DFT results

[r²SCAN] (1 0 0)-oriented Al2O4Pb surface (space group Ama2, No. 40): ionisation energy = 6.4 eV
[r2SCAN+rVV10] Cs2SnSe3 (space group C2/m), (11-1) surface: ionisation energy = 4.6 eV
[r²SCAN] (1 0 0)-oriented Ba2F10Mg3 surface (space group C2/m, No. 12): ionisation energy = 8.1 eV
[r²SCAN] (1 1 0)-oriented C2Ca surface (space group I4/mmm, No. 139): ionisation energy = 5.2 eV
[r2SCAN+U] (0001)-oriented O3-CoLiO2 surface, spin polarisation off: ionisation energy = 3.2 eV
[r²SCAN] (01-12)-oriented B2CaO6Sn surface (space group R-3, No. 148): ionisation energy = 7.7 eV
[r²SCAN] (1 3 0)-oriented AgGaS3Zn surface (space group C222_1, No. 20): ionisation energy = 6.1 eV
[r2SCAN+rVV10] (0 1 0)-oriented B2Na2O10TeY2 surface (space group P2_1/c, No. 14): ionisation energy = 5.8 eV
[r²SCAN] (1 0 0)-oriented CrO4Sb surface (space group I4_1md, No. 109): ionisation energy = 6.5 eV
[r²SCAN] (1 0 0)-oriented pyrite-type N2Sn surface: ionisation energy = 4.2 eV
[r²SCAN] Ag2CdSnTe4 (space group I-42m), (001) surface: ionisation energy = 5.2 eV
[r2SCAN+rVV10] (0 0 1)-oriented BiScSe3 surface (space group Pnma, No. 62): ionisation energy = 5.7 eV